{"compound": "β-Mo₂N-type W₂N(001), tetragonal, bare", "system": "reaction MoO2Cl2 → MoO2Cl* + Cl* at a full inhibitor layer of (dimethylamino)trimethylsilane (bound by SiMe3(NMe2) → SiC5H14N* + ½ H2; 2.0 per nm²), less one molecule per cell,, supercell area of 1.46 nm²", "method": "r2SCAN+rVV10", "remark": "its electronic state is in doubt; the slab has a lower form", "TS bond length of the reacting Mo–Cl pair [Å]": 3.13, "TS bond length of the reacting Mo–W pair [Å]": 3.15, "TS bond length of the reacting Cl–W pair [Å]": 2.46}
{"compound": "bare Ru(10-10)", "system": "reaction MoO2Cl2 → MoO2Cl* + Cl* at a full inhibitor layer of (dimethylamino)trimethylsilane (bound by SiMe3(NMe2) → SiC5H14N* + ½ H2; 2.2 per nm²), 0.92 nm² cell", "method": "r2SCAN+rVV10", "remark": "r2SCAN+rVV10's magnetism here may be an artefact", "TS bond length of the reacting Mo–Cl pair [Å]": 3.14, "TS bond length of the reacting Mo–Ru pair [Å]": 3.07, "TS bond length of the reacting Cl–Ru pair [Å]": 2.42}
{"compound": "bare Ta(110)", "system": "reaction MoCl5 → MoCl4* + Cl* at a full inhibitor layer of aniline (bound by aniline → C6H6N* + ½ H2; 2.4 per nm²), less one molecule per cell,, 1.23 nm² cell", "method": "r2SCAN+rVV10", "TS bond length of the reacting Mo–Cl pair [Å]": 3.21, "TS bond length of the reacting Mo–Ta pair [Å]": 3.19, "TS bond length of the reacting Cl–Ta pair [Å]": 3.59}
{"compound": "bare cubic TaN(100), distorted", "system": "reaction MoO2Cl2 → MoO2Cl* + Cl* at a full inhibitor layer of (dimethylamino)trimethylsilane (bound by SiMe3(NMe2) → SiC5H14N* + ½ H2; 1.9 per nm²), supercell area of 1.54 nm²", "method": "r2SCAN+rVV10", "remark": "an unconfirmed saddle; its electronic state is in doubt; the ideal slab's distortion is peculiar to this cell", "TS bond length of the reacting Mo–Cl pair [Å]": 3.97, "TS bond length of the reacting Mo–N pair [Å]": 1.86, "TS bond length of the reacting Cl–Ta pair [Å]": 2.60}
{"compound": "clean platinum (111) surface", "system": "reaction MoCl5 → MoCl4* + Cl* at a full inhibitor layer of butanal (bound by butanal → C4H7O* + ½ H2; 5.4 per nm²), supercell area of 1.67 nm²", "method": "r2SCAN+rVV10", "remark": "the inhibitors move aside, over an unknown barrier; the reference layer relaxed to a lower form", "TS bond length of the reacting Mo–Cl pair [Å]": 2.94, "TS bond length of the reacting Cl–Pt pair [Å]": 2.62}
{"compound": "clean tungsten (110) surface", "system": "reaction MoCl5 → MoCl4* + Cl* at a full inhibitor layer of (3-aminopropyl)triethoxysilane (bound by APTES → SiC7H18NO2* + C2H5O*; 1.3 per nm²), less one molecule per cell,, supercell area of 1.48 nm²", "method": "r2SCAN+rVV10", "TS bond length of the reacting Mo–Cl pair [Å]": 2.90, "TS bond length of the reacting Mo–W pair [Å]": 2.71, "TS bond length of the reacting Cl–W pair [Å]": 2.47}
{"compound": "clean molybdenum (110) surface", "system": "reaction MoO2Cl2 → MoO2Cl* + Cl* at a full inhibitor layer of benzenethiol (bound by PhSH → C6H5S* + ½ H2; 2.0 per nm²), supercell area of 1.54 nm²", "method": "r2SCAN+rVV10", "remark": "the inhibitors move aside, over an unknown barrier", "shorter reacting Mo-Cl distance at the transition state [Å]": 2.47, "longer of the two Mo-Cl distances involved in the reaction at the transition state [Å]": 2.82, "transition-state Mo–Mo distance between the reacting atoms [Å]": 2.69}
{"compound": "clean (010) surface of orthorhombic NiSi (Pnma, b < a and b < c)", "system": "reaction MoCl5 → MoCl4* + Cl* at a full inhibitor layer of butanethiol (bound by BuSH → C4H9S* + H*; 4.4 per nm²), supercell area of 1.13 nm²", "method": "r2SCAN+rVV10", "remark": "the slab has a lower form", "TS bond length of the reacting Mo–Cl pair [Å]": 3.10, "TS bond length of the reacting Mo–Si pair [Å]": 5.17, "TS bond length of the reacting Cl–Si pair [Å]": 2.79}
{"compound": "clean TiN(100)", "system": "reaction MoCl5 → MoCl4* + Cl* at a full inhibitor layer of benzoic acid (bound by PhCOOH → C7H5O2* + ½ H2; 5.6 per nm²), less one molecule per cell,, supercell area of 1.78 nm²", "method": "r2SCAN+rVV10", "TS bond length of the reacting Mo–Cl pair [Å]": 3.00, "TS bond length of the reacting Cl–Ti pair [Å]": 2.41}